DFT results

Calculations on Sc₂IrZn (space group Fm3̄m) with r2SCAN yield an average atomic basin volume of scandium from Bader analysis of 10.6 Å³, an average atomic basin volume of iridium from Bader analysis of 29.6 Å³ and an average atomic basin volume of zinc from Bader analysis of 18.6 Å³.

With r2SCAN, we obtain for TiNb2Pt (space group P42/mmc) an average atomic basin volume of titanium from Bader analysis of 11.4 Å³, an average atomic basin volume of niobium from Bader analysis of 15.6 Å³ and an average atomic basin volume of platinum from Bader analysis of 24.8 Å³.

With r2SCAN+rVV10, we obtain for Rb₃YAc₂Te₆ (space group C2/m) an average atomic basin volume of rubidium from Bader analysis of 30.4 Å³, an average atomic basin volume of yttrium from Bader analysis of 17.1 Å³, an average atomic basin volume of actinium from Bader analysis of 27.7 Å³ and an average atomic basin volume of tellurium from Bader analysis of 54.6 Å³.

Calculations on Na₂Np₂O₇ (space group P2₁/c) with r2SCAN+U yield an average atomic basin volume of sodium from Bader analysis of 9.0 Å³, an average atomic basin volume of neptunium from Bader analysis of 14.4 Å³ and an average atomic basin volume of oxygen from Bader analysis of 15.9 Å³.

Calculations on Ba₂ZnBiAs (space group P2₁/m) with r2SCAN+rVV10 yield an average atomic basin volume of barium from Bader analysis of 31.0 Å³, an average atomic basin volume of zinc from Bader analysis of 22.2 Å³, an average atomic basin volume of bismuth from Bader analysis of 54.2 Å³ and an average atomic basin volume of arsenic from Bader analysis of 39.3 Å³.

With r2SCAN, we obtain for cubic pyrochlore Cd₂Nb₂O₇ an average atomic basin volume of cadmium from Bader analysis of 15.2 Å³, an average atomic basin volume of niobium from Bader analysis of 8.7 Å³ and an average atomic basin volume of oxygen from Bader analysis of 13.2 Å³.

With r2SCAN, we obtain for Ce₄AmN₅ (space group I4/mmm) an average atomic basin volume of cerium from Bader analysis of 18.0 Å³, an average atomic basin volume of americium from Bader analysis of 18.7 Å³ and an average atomic basin volume of nitrogen from Bader analysis of 14.4 Å³.

With r2SCAN, we obtain for Pd₁₄PtSe (space group Amm2) an average atomic basin volume of palladium from Bader analysis of 15.0 Å³, an average atomic basin volume of platinum from Bader analysis of 17.1 Å³ and an average atomic basin volume of selenium from Bader analysis of 15.6 Å³.

Calculations on NaMgSb (space group P4/nmm) with r2SCAN+rVV10 yield an average atomic basin volume of sodium from Bader analysis of 11.2 Å³, an average atomic basin volume of magnesium from Bader analysis of 7.4 Å³ and an average atomic basin volume of antimony from Bader analysis of 62.7 Å³.

Calculations on Ca₆O₅F (space group C2/m) with r2SCAN yield an average atomic basin volume of calcium from Bader analysis of 12.1 Å³, an average atomic basin volume of oxygen from Bader analysis of 15.9 Å³ and an average atomic basin volume of fluorine from Bader analysis of 14.0 Å³.

With r2SCAN+rVV10, we obtain for Rb₂GeI₂Cl₂ (space group I4/mmm) an average atomic basin volume of rubidium from Bader analysis of 28.7 Å³, an average atomic basin volume of germanium from Bader analysis of 16.7 Å³, an average atomic basin volume of iodine from Bader analysis of 56.2 Å³ and an average atomic basin volume of chlorine from Bader analysis of 29.6 Å³.

With r2SCAN, we obtain for Y₂RuAu (space group P4/mmm) an average atomic basin volume of yttrium from Bader analysis of 15.0 Å³, an average atomic basin volume of ruthenium from Bader analysis of 26.5 Å³ and an average atomic basin volume of gold from Bader analysis of 28.6 Å³.

Calculations on YPaS3 (space group Pnma) with r2SCAN yield an average atomic basin volume of yttrium from Bader analysis of 14.6 Å³, an average atomic basin volume of protactinium from Bader analysis of 20.2 Å³ and an average atomic basin volume of sulfur from Bader analysis of 24.6 Å³.

Calculations on Cs₂Se₂Cl (space group C2/m) with r2SCAN+rVV10 yield an average atomic basin volume of cesium from Bader analysis of 39.0 Å³, an average atomic basin volume of selenium from Bader analysis of 34.4 Å³ and an average atomic basin volume of chlorine from Bader analysis of 39.6 Å³.

With r2SCAN+rVV10, we obtain for La₁₀Sb₃Te₃ (space group P6̄2m) an average atomic basin volume of lanthanum from Bader analysis of 28.3 Å³, an average atomic basin volume of antimony from Bader analysis of 39.0 Å³ and an average atomic basin volume of tellurium from Bader analysis of 37.6 Å³.

Calculations on Cs₃Li₂UCl₉ (space group P3̄m1) with r2SCAN+U yield an average atomic basin volume of cesium from Bader analysis of 38.5 Å³, an average atomic basin volume of lithium from Bader analysis of 3.9 Å³, an average atomic basin volume of uranium from Bader analysis of 18.7 Å³ and an average atomic basin volume of chlorine from Bader analysis of 34.3 Å³.

With r2SCAN+rVV10, we obtain for Cs₃Sm₃ZrS₈ (space group R3̄m) an average atomic basin volume of cesium from Bader analysis of 36.2 Å³, an average atomic basin volume of samarium from Bader analysis of 17.9 Å³, an average atomic basin volume of zirconium from Bader analysis of 12.8 Å³ and an average atomic basin volume of sulfur from Bader analysis of 32.9 Å³.

With r2SCAN, we obtain for Co₂IrGa (space group F4̄3m) an average atomic basin volume of cobalt from Bader analysis of 10.6 Å³, an average atomic basin volume of iridium from Bader analysis of 18.5 Å³ and an average atomic basin volume of gallium from Bader analysis of 10.5 Å³.

Calculations on Sr₂AuGa₃ (space group Pmm2) with r2SCAN yield an average atomic basin volume of strontium from Bader analysis of 20.2 Å³, an average atomic basin volume of gold from Bader analysis of 33.1 Å³ and an average atomic basin volume of gallium from Bader analysis of 26.7 Å³.

Calculations on Zr₃CBi (space group Cmcm) with r2SCAN yield an average atomic basin volume of zirconium from Bader analysis of 16.5 Å³, an average atomic basin volume of carbon from Bader analysis of 15.7 Å³ and an average atomic basin volume of bismuth from Bader analysis of 32.5 Å³.

Calculations on CoPt15Zn4 (space group P4/mmm) with r2SCAN yield an average atomic basin volume of cobalt from Bader analysis of 9.7 Å³, an average atomic basin volume of platinum from Bader analysis of 16.4 Å³ and an average atomic basin volume of zinc from Bader analysis of 9.7 Å³.

Calculations on Ba₆RhPdIn (space group P312) with r2SCAN yield an average atomic basin volume of barium from Bader analysis of 42.6 Å³, an average atomic basin volume of rhodium from Bader analysis of 45.9 Å³, an average atomic basin volume of palladium from Bader analysis of 46.5 Å³ and an average atomic basin volume of indium from Bader analysis of 87.5 Å³.

Calculations on Ca₄RhCuZn₂ (space group P6̄m2) with r2SCAN+rVV10 yield an average atomic basin volume of calcium from Bader analysis of 23.6 Å³, an average atomic basin volume of rhodium from Bader analysis of 36.6 Å³, an average atomic basin volume of copper from Bader analysis of 28.6 Å³ and an average atomic basin volume of zinc from Bader analysis of 30.5 Å³.

With r2SCAN, we obtain for HfCoNiZn (space group F4̄3m) an average atomic basin volume of hafnium from Bader analysis of 12.8 Å³, an average atomic basin volume of cobalt from Bader analysis of 14.2 Å³, an average atomic basin volume of nickel from Bader analysis of 14.6 Å³ and an average atomic basin volume of zinc from Bader analysis of 12.8 Å³.